Calculated properties

Q: What does r²SCAN give for a freestanding (111) thin film (t = 0.76 nm) of cubic cobalt silicide CoSi [P213] (12-layer film with dissimilar terminations: Co on top, cut 0.71 Å above the Si layer below it, 3 F/nm² ordered on the top surface, at 300 K with current in the [10-1] direction) (remark: not checked against measurements; magnetic here, unlike the bulk, perhaps spuriously; functionals differ widely on its moments)?
A: The ballistic conductance per width is 1.72 G₀/nm, the ballistic conductance per cross-sectional area is 0.175 ×10¹⁵ S/m², the ratio to the bulk's ballistic conductance per area is 2.66, the ratio to the bulk's conductivity (at the same constant relaxation time) is 3.47, the share of the ballistic conductance in the majority spin channel is 90 % and the ratio to the clean film's ballistic conductance (along the same crystal direction) is 0.956.

Task: estimate the PBE0-D3(BJ)//ωB97X-D3(BJ) result for the gas-phase conversion of Ti(NH2)2Br2 to Ti(NH2)3Br via protonolysis by NH3 with release of HBr (remark: the same calculation in ωB97M-V missed its lab check on activation energies; the saddle lies below the separated products).
Answer: activation enthalpy at 298 K (from separated reactants, singlet path) 42.2 kJ/mol

Q: What does r2SCAN with HSE06 band edges give for a ruthenium substitutional on zinc in wurtzite ZnO [P63mc] (under the most favourable growth conditions for the dopant, Δμ_Ru = 0 eV and Δμ_Zn = -1.49 eV relative to the elemental phases) (remark: an unsure finite-size correction; not checked against measurements)?
A: The formation energy with Fermi level at valence band top (charge +3) is -1.59 eV.

Task: estimate the r2SCAN+rVV10 on rescaled r2SCAN geometries result for Cl migration by the interstitial mechanism in Mo2C [Pbcn] (remark: not checked against measurements; the lowest interstitial has a host atom off its site, which may take a high barrier to reach; in the undisturbed crystal it would dissolve less, bind to vacancies more strongly and perhaps move faster; the small cell strains the saddle, raising its energy; reaching this path from the most stable site may cost more).
Answer: migration barrier for diffusion within the (010) plane (without zero-point energy) 2.25 eV and migration barrier for diffusion within the (010) plane (with zero-point energy from r2SCAN) 2.23 eV

Q: What does harmonic transition-state theory on r2SCAN+rVV10//rev-vdW-DF2 give for the reaction Mo(NH3)(CO)4* → Mo(NH2)(CO)4* + H* on Mo/N-terminated β-Mo2N(001) (remark: the same calculation in rev-vdW-DF2 missed its lab check on barriers; a ligand is bound by another atom than usual)?
A: The log10 of the backward rate constant in s⁻¹ (300 °C, per site at unit coverages) is -2.5.

Q: What does PBEsol on r2SCAN geometries give for gold diffusing by the vacancy mechanism in hexagonal titanium aluminum nitride Ti2AlN [P63/mmc] (occupying the Al lattice site, associated with a missing Al atom) (remark: not checked against measurements; activation energies built on it missed their lab check)?
A: The migration barrier (within the (001) plane) is 0.80 eV and the top of the highest hop in which the guest moves (above the lowest guest-vacancy pair) is 0.67 eV.

Task: estimate the HSE06 on r2SCAN geometries result for an In atom (bonded to 6 O at 2.15 to 2.24 Å) in In-Ga-Zn oxide (amorphous, 4:1:1 metal atomic ratio) (quenched, defect-free, sample ID 6) (remark: such values missed their lab check, which had only other elements; a learned potential made the glass).
Answer: quadrupole coupling C_Q of ¹¹⁵In 78 MHz

Q: What does PBEsol on HSE06 geometries give for the silicon–oxygen complex (Si_Al–O_i) in alpha-Al2O3 (charge 0, spin 1/2, about C1 symmetry, nucleus: Al with 6 O at 1.83 to 2.06 Å, 2.31 Å from the atom with the most spin) (remark: this charge is never the stable one; the isotropic part lacks core polarization)?
A: The isotropic ²⁷Al hyperfine coupling a is -14.4 MHz and the axial ²⁷Al hyperfine coupling b (A∥ = a + 2b) is 0.94 MHz.

Q: What does HSE06 give for an iridium substitutional on gallium in wurtzite GaN (most stable configuration of each charge state) (remark: not checked against measurements)?
A: The change in formation energy at a hydrostatic volume change of -1.5% (charge 0) is 87 meV, the change in formation energy at a hydrostatic volume change of +1.5% (charge 0) is -84 meV, the change in formation energy at +2% biaxial strain in the (001) plane (charge 0) is -326 meV, the change in formation energy at -1% strain under uniaxial stress along [100] in the most favourable orientation (charge 0) is 38 meV and the change in formation energy at +1% strain under uniaxial stress along [100] in the most favourable orientation (charge 0) is -71 meV.

Q: What does PBEsol give for the nitrogen–vacancy complex (N_i–V_Cu) in monoclinic intermetallic CuAl [C2/m] (Cu vacancy at Wyckoff 2a, monoclinic cell with β = 125°) (remark: not checked against measurements; a lower pair with a displaced host atom isn't counted)?
A: The formation energy relative to that of N's most stable site (extreme Cu-rich limit, where a native defect costs no energy) is 0.68 eV, the formation energy relative to that of N's most stable site (extreme Al-rich limit, where a native defect costs no energy) is 0.68 eV and the formation energy relative to that of N's most stable site (chemical potentials midway between their two extremes) is 0.68 eV.

Task: estimate the PBEsol on r2SCAN geometries result for a single interstitial Li atom in a-Ta36Si14N50 (relaxation started from the biggest holes in the network, averaged over sites) (remark: the same calculation in r2SCAN missed its lab check; a learned potential made the glass; the glass settled further at some sites; an estimate, as the glass settled further at some sites; other atoms move most in some hops; single hops understate the barrier to diffusion).
Answer: solution energy at the easiest hop's saddle (against bulk Li) 0.26 eV

Q: What does binary-encounter-Bethe (BEB) theory on G0W0 levels//ωB97X-D3(BJ) give for gaseous SiH2(iBu) (name: dihydrido(isobutyl)silicon) (remark: not checked against measurements)?
A: The electron-impact ionization rate coefficient (Maxwellian electrons, kT = 2 eV) is 5.1e-16 m³/s, the electron-impact ionization rate coefficient (Maxwellian electrons, kT = 3 eV) is 3.7e-15 m³/s, the electron-impact ionization rate coefficient (Maxwellian electrons, kT = 5 eV) is 2.3e-14 m³/s and the electron-impact ionization rate coefficient (Maxwellian electrons, kT = 10 eV) is 1.2e-13 m³/s.

Q: What does LAK with a full core hole on r2SCAN geometries give for an O atom (neighbours Ga at 1.79 Å (which has 4 O), Zn at 1.87 Å (4 O), In at 2.15 Å (5 O)) in low-density non-crystalline InGaZnO4 (mass density 5.24 g/cm³) (non-defective cell, melt-quench realization 6, spectrum broadened by 1 eV, photon energies calibrated using the experimental ZnO peak) (remark: not checked against measurements; a learned potential made the glass)?
A: The peak cross-section of the O K-edge absorption (1st of 3 peaks) is 1.05 Mb, the peak cross-section of the O K-edge absorption (2nd of 3 peaks) is 0.56 Mb and the peak cross-section of the O K-edge absorption (3rd of 3 peaks) is 0.46 Mb.

Task: estimate the BEEF-vdW on rev-vdW-DF2 geometries result for an ordered monolayer of the carboxylic acid C5H10O2 (R-COOH → RCOO* + H*, R = butyl, H* on a surface anion) on adsorbate-free AlN(10-10) (remark: this kind of calculation missed its lab check).
Answer: packing density with the lowest energy per molecule (out of 2.59, 3.24 and 4.32) 2.59 molecules/nm²

Q: What does LAK on r2SCAN geometries give for an In atom (bonded to 5 O; 3.28 Å from the defect) at interstitial H (charge +1; as a hydroxyl; nearest metals In at 2.6 Å, Zn at 2.7 Å, In at 2.7 Å, Ga at 2.7 Å and In at 3.0 Å) in In-Ga-Zn oxide (amorphous, 2:1:2 metal atomic ratio) (remark: such values missed their lab check, which had only other elements; a learned potential made the glass)?
A: The quadrupole coupling C_Q of ¹¹⁵In is -160 MHz.

Task: estimate the HSE06 result for the boron–selenium complex (B_Si–Se_Si) in c-Si (most stable configuration of each charge state).
Answer: lowest principal value of the elastic dipole (positive if it expands the crystal) (charge 0) -8.1 eV, middle principal value of the elastic dipole (positive if it expands the crystal) (charge 0) -8.1 eV and highest principal value of the elastic dipole (positive if it expands the crystal) (charge 0) -5.7 eV

Q: What does binary-encounter-Bethe (BEB) theory on G0W0 levels//ωB97X-D3(BJ) give for gaseous MnCp(CO)2(OH2) (name: aquadicarbonyl(cyclopentadienyl)manganese) (remark: not checked against measurements)?
A: The electron-impact ionization rate coefficient (Maxwellian electrons, kT = 2 eV) is 1.3e-15 m³/s, the electron-impact ionization rate coefficient (Maxwellian electrons, kT = 3 eV) is 7.3e-15 m³/s, the electron-impact ionization rate coefficient (Maxwellian electrons, kT = 5 eV) is 3.7e-14 m³/s and the electron-impact ionization rate coefficient (Maxwellian electrons, kT = 10 eV) is 1.8e-13 m³/s.

Q: What does r2SCAN+rVV10 with HSE06 band edges give for vanadium (V, which isn't a vacancy) on In's site in In3AlAs4 [P-43m] (an ordered alloy, with the pure elements as reservoirs) (remark: not checked against measurements)?
A: The formation energy with Fermi level in mid gap is 0.61 eV and the most stable charge with Fermi level in mid gap is 0.00 e.

Q: What does HSE06 give for the fluorine–titanium complex (F_O–Ti_Hf) in monoclinic HfO2 (charge 0, spin 1/2, on the O site with 3 Hf at a mean 2.08 Å, about C1 symmetry, nucleus: O with 1 Ti at 2.00 Å and 2 Hf at 2.04 to 2.11 Å, 2.0 Å from the atom with the most spin)?
A: The isotropic ¹⁷O hyperfine coupling a is 4.63 MHz, the axial ¹⁷O hyperfine coupling b (A∥ = a + 2b) is -1.14 MHz, the quadrupole coupling eQVzz/h of ¹⁷O is -1.00 MHz, the field-gradient asymmetry η is 0.59, the net spin on the atom (in its Voronoi cell) is 0.005 electrons and the net s spin on the atom (in its PAW sphere) is -0.001 electrons.

Task: estimate the HSE06 ΔSCF on r2SCAN+rVV10 geometries result for a C atom (bonded to 2 H and 2 C; one of 2 alike) of intact adsorbed butanal on amorphous Si3N4 with NH2 and NH surface densities of 4.3 and 4.3 nm⁻², respectively (coverage 0.86 × 10¹⁴ cm⁻²) (remark: not checked against measurements; one small patch, and a learned potential made the glass; the surface is metastable, as it has a lower form; at best metastable, as a reacted form is lower).
Answer: core-level C 1s binding-energy shift (relative to C bonded to 2 H and 2 C in gaseous butanal, a mean over 2 such atoms) -1.47 eV

Task: estimate the optB86b-vdW on r2SCAN geometries result for solute Ir atoms in orthorhombic zirconium silicide ZrSi2 [Cmcm] (chemical potentials bounded by the elemental phases or spontaneous vacancy formation, competing compounds not considered) (remark: not checked against measurements).
Answer: equilibrium activation energy of diffusion as an interstitial, from its most stable site (Zr-rich) 3.47 eV and equilibrium activation energy of diffusion as an interstitial, from its most stable site (Si-rich) 3.17 eV

Task: estimate the r²SCAN result for an O atom (bonded to 3 In and 1 Zn at 1.90 to 2.28 Å) in amorphous In-Ga-Zn oxide (In:Ga:Zn = 2:1:3) (defect-free, quenched sample 3) (remark: such values missed their lab check; a learned potential made the glass).
Answer: quadrupole coupling C_Q of ¹⁷O 1.54 MHz and field-gradient asymmetry η 0.26

Q: What does r2SCAN ΔSCF give for an O atom (neighbours Ga at 1.91 Å (which has 4 O), Zn at 2.06 Å (3 O), Ga at 2.08 Å (5 O), In at 2.16 Å (5 O); 2.48 Å from the defect) at interstitial H (charge -1; as H on metal; nearest metals Zn at 1.6 Å, Ga at 1.8 Å, Ga at 2.4 Å, Ga at 2.8 Å and Ga at 2.9 Å) in amorphous In-Ga-Zn oxide (In:Ga:Zn = 1:4:1) (remark: not checked against measurements; a learned potential made the glass; usually not the lowest form at this charge; includes a lasting rearrangement of the glass; without the cell's charged background, about 0.2 eV higher per unit of positive charge)?
A: The core-level O 1s binding-energy shift (relative to its element's mean in the defect-free film) is -0.03 eV.

Q: What does r²SCAN give for a tungsten substitutional on nickel in trigonal intermetallic Ni2Al3 [P-3m1] (remark: not checked against measurements)?
A: The solution energy (against bulk W and bulk Ni) is 3.93 eV.

Task: estimate the HISS result for interstitial C near the interface of SiO2 on 4H-SiC(11-20) (0.7 Å into the 4H-SiC from interface 2, bonded to 1 C + 3 Si at charge +2, bonded to 1 C + 3 Si at charge -2, Fermi level at the VBM of 4H-SiC, against graphite) (remark: one site in one model; not converged with the cell's size; its depth differs with its charge; not checked against measurements).
Answer: formation energy (charge +2) -0.28 eV

Task: estimate the r2SCAN+rVV10 result for the reaction Si-O + H2O → Si-OH + H-O of one molecule with one Si-O bond in amorphous TiSi2O6 network (at a typical Si–O–Si linkage of 134°, breaking bond 1.61 Å, target Si bonded to 4 O, leaving O to 2 Si) (remark: a learned potential made the glass; other bonds change too; counted from a lower form of the glass).
Answer: zero-point correction to the energy of the molecule beside the bond before it reacts (relative to the free gas and the empty glass) 0.13 eV

Task: estimate the PBEsol + non-self-consistent spin-orbit coupling on rescaled r2SCAN geometries result for a free-standing 0.72 nm thick (10-10) film of Re [P63/mmc] (6 atomic layers, both faces Re-terminated and cut 0.80 Å above the next layer, 300 K, current along [1-210]) (remark: not checked against measurements).
Answer: ballistic conductance per width (Fermi level shifted by -0.2 eV) 12.2 G₀/nm, ballistic conductance per width (Fermi level shifted by -0.1 eV) 11.5 G₀/nm, ballistic conductance per width (Fermi level shifted by +0.1 eV) 10.5 G₀/nm and ballistic conductance per width (Fermi level shifted by +0.2 eV) 11.0 G₀/nm

Task: estimate the r²SCAN result for magnesium at the coincidence-lattice interface between Mo(110) and the N-terminated (000-1) face of wurtzite-structure AlN (one solute atom per 0.84 nm², with AlN strained 1.4% and -0.6% to fit a 6:5 surface-cell match at 19.5° rotation) (remark: not checked against measurements; an idealized interface, with no sites tried inside the AlN; includes a transfer of charge that parted faces wouldn't have).
Answer: free-surface segregation energy from a substitutional site in bulk Mo (negative if bound) (solute on the AlN fracture surface) -4.64 eV

Task: estimate the r2SCAN+rVV10 result for a (110)-stacked superlattice of perovskite-structured SrTiO3 and SrSnO3 (1/1 stacking of cation planes, fully relaxed cell, P21 symmetry, pseudocubic setting a ≤ b) (remark: this method missed its lab check; omits the quantum motion that keeps real SrTiO3 non-polar).
Answer: soft-mode frequency along a 117 cm-1, soft-mode frequency along b 104 cm-1, soft-mode frequency along c 145 cm-1, soft-mode share of the ionic permittivity along a 0.20, soft-mode share of the ionic permittivity along b 0.14 and soft-mode share of the ionic permittivity along c 0.21

Q: What does HSE06 give for cobalt in an interstitial position in β-SiC (+1 charge state with 2 unpaired e⁻) (remark: from a small supercell, whose images affect the defect strongly)?
A: The distance from Co to C (the nearest C) is 1.81 Å, the stretching force constant between Co and C (the nearest C) is 16.2 eV/Å², the distance from Co to C (the 2nd to 4th nearest C) is 2.02 Å, the stretching force constant between Co and C (the 2nd to 4th nearest C) is 10.7 eV/Å², the distance from Co to Si (the 3 nearest Si) is 2.23 Å and the stretching force constant between Co and Si (the 3 nearest Si) is 7.4 eV/Å².

Q: What does r²SCAN give for decohesion at a (111) layer of platinum atoms substituting for iridium in cubic Ir [Fm-3m] (Γ_Pt = 3.91 nm⁻² (1 per 4 primitive 2D cells), cell charge q = 0, cleaved between atomic planes spaced by 2.22 Å)?
A: The rigid separation energy (at a rigid opening of 0.25 Å) is 0.537 J/m², the rigid separation energy (at a rigid opening of 0.45 Å) is 1.297 J/m², the rigid separation energy (at a rigid opening of 0.65 Å) is 2.054 J/m², the rigid separation energy (at a rigid opening of 0.9 Å) is 2.853 J/m², the rigid separation energy (at a rigid opening of 1.4 Å) is 3.871 J/m² and the rigid separation energy (at a rigid opening of 2.2 Å) is 4.510 J/m².

Task: estimate the DD-RSH-CAM result for a gold substitutional on aluminum in α-AlF3 (remark: this charge state isn't settled).
Answer: distance from the Au atom to its nearest neighbour, F (charge -1) 2.07 Å, displacement of the Au atom from the lattice site (charge -1) 0.01 Å, distance from the Au atom to its nearest neighbour, F (charge -2) 2.19 Å, displacement of the Au atom from the lattice site (charge -2) 0.42 Å, distance from the Au atom to its nearest neighbour, F (charge -3) 2.34 Å and displacement of the Au atom from the lattice site (charge -3) 1.25 Å